## clean (0001) surface of hexagonal La$_{2}$O$_{3}$, C atom (in CH3O; bonded to 3 H and O, and to La of the surface) of reacted MeOH (split into CH3O (on La) and H (on La and O)), coverage = 0.83/nm2
r2SCAN+rVV10 results
remark: other products may be lower
shortest C–H bond: 1.10 Å
maximum C–H bond length: 1.11 Å
length of the C–O bond: 1.39 Å
C–La(surf) bond length: 3.01 Å
height h above the top non-H atom of the adsorbate-free slab: 2.1 Å

## F in place of one Pt atom 2.3 Å below the Pt(111) surface
RPBE on rescaled rev-vdW-DF2 geometries results
remark: the same calculation in rev-vdW-DF2 missed its lab check on pure metals
E$_{sub}$ (F from HF(g) − ½H$_{2}$(g), Pt to Pt(s)): 3.10 eV
seg. energy (ref. like site at depth 4.6 Å, negative favors this site): -0.15 eV

## single Ru atom on free-standing graphene with a V_C monovacancy, 6% biaxial tensile strain
r2SCAN+rVV10 results
remark: not checked against measurements; assumes that the spin changes freely; leaving the opening costs more
through-sheet diffusion barrier from where the atom lands: 1.40 eV

## gas-phase DEA channel Rh(NH$_{2}$)$_{2}$ + e⁻ → Rh(NH$_{2}$)⁻ + NH$_{2}$
CCSD(T)//ωB97X-D3(BJ) results
remark: not checked against measurements
thermochemical threshold at 0 K: 2.08 eV

## Ag [Fm$\bar{3}$m]
RPBE on rescaled r2SCAN geometries results
remark: not checked against measurements
bulk ballistic G/A along [10$\bar{1}$] (T = 300 K): 0.867 ×10¹⁵ S/m²

## a-In-Ga-Zn-O (In:Ga:Zn = 5:1:6) containing an F_i defect, fluoride site in the -1 state, F bound to 3 Zn (1.95, 2.05, 2.12 Å), E$_{F}$ at the CB edge, vs. ½F$_{2}$
HSE06 results
remark: a learned potential made the glass; not checked against measurements; one site in one model
E$_{f}$ (q = -1): -3.15 eV

## amorphous In-Ga-Zn oxide (In:Ga:Zn = 2:1:1), O atom (bonded to 2 In and 2 Zn at 1.86 to 2.22 Å), defect-free, quenched sample 4
r²SCAN results
remark: such values missed their lab check; a learned potential made the glass
¹⁷O quadrupolar coupling constant C_Q: -1.99 MHz
η (EFG): 0.80

## formation of [Co(NH$_{2}$OH)$_{2}$(H$_{2}$O)$_{4}$]²⁺ from [Co(NH$_{2}$OH)(H$_{2}$O)$_{5}$]²⁺ and NH$_{2}$OH in aqueous solution with release of H$_{2}$O, ligand, in any protonation state: hydroxylamine
LC-ωPBE-D3(BJ)/SMD//B3LYP-D4 with no outer waters results
remark: the same calculation in ωB97M-V/SMD missed its lab check; the method's mean absolute error on like measurements is 8.8 log units
log10 of the stability constant at 25 °C: 4.3

## Hf$_{0.5}$Zr$_{0.5}$O$_{2}$ on Si(001) with a SiO$_{2}$ interlayer, interface 2, the first interface of SiO2 with Hf0.5Zr0.5O2
HSE06 results
remark: one small model of the interface; this method missed its lab check
VBM of a-SiO$_{2}$ referenced to the VBM of a-Hf$_{0.5}$Zr$_{0.5}$O$_{2}$: -0.37 eV
conduction band offset (CBO) of amorphous Hf$_{0.5}$Zr$_{0.5}$O$_{2}$ relative to amorphous SiO$_{2}$, positive if the Hf$_{0.5}$Zr$_{0.5}$O$_{2}$ CBM is higher: -1.79 eV

## amorphous In-Ga-Zn oxide (In:Ga:Zn = 2:1:3), Zn atom (bonded to 4 O; 3.86 Å from the defect) at an O vacancy holding two H (charge 0; as two H on metals; the missing O was bonded to 1 In, 1 Ga and 2 Zn; nearest metals Ga at 1.9 Å, Zn at 2.1 Å, Zn at 2.1 Å, In at 2.4 Å and Zn at 3.3 Å)
LAK on r2SCAN geometries results
remark: such values missed their lab check; a learned potential made the glass
electric quadrupole interaction constant C_Q(⁶⁷Zn): 25.7 MHz

## post-reaction complex for the gas-phase ligand metathesis PtF$_{6}$ + AlH$_{3}$ → PtHF$_{5}$ + AlH$_{2}$F, triplet state
ωB97X-D3(BJ) results
summed atomic spin populations Σρ_spin of the reactant 1 fragment: 1.05

## β-Si$_{3}$N$_{4}$ (0001) facet functionalized with NH$_{2}$ at 6.0/nm² and NH at 6.0/nm², N atom (in C4H12NSi; bonded to 2 C and Si; accepting an H bond from N) of the adsorbed product of the step N-H* + SiMe2(NMe2)2 → N-SiMe2(NMe2)* + HNMe2, coverage = 0.67/nm2
r2SCAN+rVV10 results
remark: the product may have lower forms
length of the N–C bond: 1.45 Å
length of the N–Si bond: 1.74 Å
H-to-acceptor distance in the hydrogen bond received from nitrogen: 2.31 Å
height h above the top non-H atom of the adsorbate-free slab: 2.3 Å

## zinc-blende InP, diffusion of interstitial Si, path: the lowest for long-range travel, charge +2
r²SCAN results
remark: a rival form or path lies close; this method missed its lab check
migration volume ΔV$_{m}$ = ∂E$_{m}$/∂P: 8.5 Å3
biaxial strain sensitivity of the activation energy for migration, (001) plane, tension positive, signed minimum over orientations: -72 meV/%
maximum ∂E$_{m}$/∂ε$_{biax}$ over orientations, (001) plane, tensile strain positive: 6 meV/%
min. dE_m/dε over orientations (uniaxial stress ∥ [110], tensile ε > 0): -72 meV/%
(∂E$_{m}$/∂ε)_max over orientations, uniaxial stress along [110], tension positive: 70 meV/%

## amorphous SiO2 with 4.1 OH per nm², reaction O-H* + Ti(NMe2)4 → O-Ti(NMe2)3* + HNMe2 (Ti(NMe2)4 = tetrakis(dimethylamido)titanium), 1.45 nm² cell, gas at 10 Pa
transition-state theory on rev-vdW-DF2//r2SCAN+rVV10 results
remark: this method missed its lab check on sticking probabilities; a higher saddle may lie on the way; an unconfirmed saddle; one patch of a glass that a learned potential made; the saddle may be that of another motion; the slab has a lower form; with estimated vibrations
log10 of the net rate per site in s⁻¹ at 150 °C, ignoring competing reactions: 4.2
log10 of the net rate per site in s⁻¹ at 250 °C, ignoring competing reactions: 3.8
log10 of the net rate per site in s⁻¹ at 350 °C, ignoring competing reactions: 2.3
log10 of the net rate per site in s⁻¹ at 450 °C, ignoring competing reactions: 1.1

## CuAl$_{2}$ [I4/mcm], freestanding 0.57-nm-thick (110)-oriented thin film, 5-layer slab, Al-terminated on both sides, outermost Al–Al interlayer spacing 1.35 Å before relaxation
PBEsol on rescaled r2SCAN geometries results
remark: not checked against measurements
formation energy per atom relative to the bulk compound at 0 K (chemical potential of excess atoms taken from aluminum metal): 0.374 eV atom⁻¹
excess energy per unit nominal surface area at 0 K with metallic aluminum as the reference for surplus atoms: 1.17 J m-2

## Ta(NH$_{2}$)I$_{4}$ on N-terminated ε-TaN(10$\bar{1}$1)
rev-vdW-DF2 results
remark: some starts fell apart, so it may be short-lived
Bader net charge Q$_{ads}$: -0.74 e
Δφ on adsorption at 1.12 nm² per adsorbate: 0.57 eV
highest-frequency harmonic mode of the adsorbate: 3376 1/cm

## InN [P6$_{3}$mc], substitutional Fe solute on the In site at the (0001) deformation fault (I2), net charge 0 e
HSE06 on r2SCAN geometries results
remark: not checked against measurements
E$_{seg}$ at the site nearest the fault plane, negative for binding: 0.023 eV
minimum segregation energy among sites near the fault, negative if attractive: 0.000 eV

## gaseous InH2(C2H4), name: (ethylene)dihydridoindium
ωB97M-V//ωB97X-D3(BJ) results
remark: not checked against measurements
adiabatic ionization energy: 6.08 eV

## HF$_{2}$⁻-induced Si–O scission of Si(NH$_{2}$)(OH)$_{2}$-OSiH$_{3}$ (SiON cluster model) in water, with 3 extra explicit water molecules and 1 M etchant, via an associative route
ωB97M-V/SMD//B3LYP-D4 results
remark: this method missed its lab check; probably overstates the barrier, as another protonated group would leave first
in vacuo electronic energy contribution to the free energy of activation at 25 °C: 47.7 kJ mol⁻¹
implicit solvation term in ΔG‡ (25 °C): 12.3 kJ mol⁻¹
zero-point energy contribution to the Gibbs free energy of activation at 25 °C: -3.9 kJ mol⁻¹
thermal enthalpy contribution to the Gibbs free energy of activation at 25 °C: -2.7 kJ mol⁻¹
−TΔ‡S (25 °C): 6.7 kJ mol⁻¹

## adsorbate-free GaN(10$\bar{1}$0), neutral B atom on Ga's site, 1.32 nm² slab cell
ωB97M-V//r2SCAN+rVV10 results
remark: r2SCAN+rVV10 missed its lab check
segregation energy from the 6th layer to the outermost layer, negative when segregation is favoured: -1.92 eV
E$_{seg}$(6→2), negative = favourable: -0.59 eV
E$_{seg}$ (layer 6 → layer 3), negative if favorable: -0.09 eV
E$_{seg}$, 6th → 4th layer (negative if favorable): -0.10 eV

## single Mg atom on freestanding monolayer h-BN with a divacancy
rev-vdW-DF2 on r2SCAN+rVV10 geometries results
remark: not checked against measurements; leaving the opening costs more
through-sheet diffusion barrier from where the atom lands: 0.25 eV

## pristine RuAl(110), Ta atom (bonded to 5 F, and to 2 Ru and Al of the surface) of intact adsorbed TaF5, coverage = 1.00/nm2
RPBE ΔSCF on r2SCAN+rVV10 geometries results
remark: not checked against measurements; less sure for a transition metal in a compound
Ta 4f7/2 chemical shift from tantalum bonded to 5 F in the free TaF$_{5}$ molecule, vacuum-referenced by adding the adsorbate-free surface's work function: -5.60 eV

## a 5-layer stack of MoS2 in AbA CaC AbA BaB AbA stacking, sites lettered from the bottom, anions in capitals
LDA results
remark: not checked against measurements
valence band edge referenced to the upper vacuum level: -5.453 eV
conduction band minimum relative to the top vacuum level: -4.640 eV

## HCHO adsorbed on Rh(211)
r2SCAN+rVV10//rev-vdW-DF2 results
remark: the same calculation in rev-vdW-DF2 missed its lab check; the slab's lower magnetic state isn't used
surface binding energy of the adsorbate, E$_{b}$ (negative if bound): -1.66 eV
reaction energy to form it from the gases CH$_{4}$, H$_{2}$O and H$_{2}$: 0.95 eV

## the gas-phase dissociative ionization e⁻ + GaBr3(PMe3) → GaBr3⁺ + PMe3 + 2 e⁻
r2SCAN-D4//ωB97X-D3(BJ) results
remark: not checked against measurements
thermochemical threshold at 0 K: 11.79 eV

## the gas-phase silylation Al(CH3CH(CH3)O)(CH3)2 + Si2H6 → Al(SiH3)(CH3)2 + SiH3OCH(CH3)2
PBE0-D3(BJ)//ωB97X-D3(BJ) results
remark: not checked against measurements
H(products) − H(reactants) at 298 K: 54.7 kJ mol⁻¹

## a-In–Ga–Zn–O with cation ratio In:Ga:Zn = 2:2:1, O atom (bonded to 3 In and 1 Zn at 2.00 to 2.37 Å), defect-free, melt-quenched sample 7
r2SCAN with semicore states results
remark: such values missed their lab check; a learned potential made the glass
¹⁷O quadrupolar coupling constant C_Q: -1.49 MHz

## Si(001)-2×1 with adsorbed H on all spectator sites, band of the Si-Si stretch of SiH2 bonded to two Si (mixed with the Si-Si stretch of SiH3 bonded to Si; motion of the slab's own bonds; one mode per cell) at the reacting site after the step Si2H6(g) → Si2H5* + H* (at the two atoms of one dimer (bare Si and bare Si)), lateral cell size 2.4 nm²
PBEsol results
remark: not checked against measurements; the product may have lower forms
out-of-plane IR intensity per cell: 0.0 km/mol

## amorphous InZnO_x (In/Zn = 2/1), O atom (bonded to 3 In and 1 Zn; 3.64 Å from the defect) at an O vacancy (charge +2; the missing O was bonded to 3 In; nearest metals In at 2.2 Å, In at 2.2 Å, In at 2.8 Å, In at 3.3 Å and In at 3.6 Å)
r²SCAN results
remark: such values missed their lab check; a learned potential made the glass; includes a lasting rearrangement of the glass
¹⁷O quadrupolar coupling constant C_Q: 4.12 MHz
η (EFG): 0.83

## wurtzite CdSe [P63mc], interstitial Ti
r2SCAN+rVV10 with HSE06 band edges results
remark: a lower state may be missing; spin-orbit coupling matters here, and is left out; less sure for a partly filled d or f shell; an unsure finite-size correction
E(3+/2+) - E$_{VBM}$: 0.31 eV
E$_{CBM}$ - E(3+/2+): 1.27 eV

## clean 2-layer Ge/Si(001)-2×1, reaction Si2H6(g) → Si2H5* + H* (dissociative adsorption) at the two atoms of one dimer (bare Ge and bare Ge), 2.36 nm² slab cell
r2SCAN+rVV10 results
remark: not checked against measurements
E$_{ads}$ before reaction (negative = bound): -0.56 eV
E$_{rxn}$ (product vs. separated reactants): -1.78 eV

## gas-phase reaction GaMe(NMe2)2 → Ga(NMe2)2 + Me
a collision-limit estimate on r2SCAN-D4//PBE0-D3(BJ) results
remark: not checked against measurements
log10 of the upper-bound first-order rate constant (s⁻¹) in the high-pressure limit at 200 °C: -14.1
log10 of the upper-bound first-order rate constant (s⁻¹) in the high-pressure limit at 300 °C: -8.5
log10 of the upper-bound first-order rate constant (s⁻¹) in the high-pressure limit at 400 °C: -4.6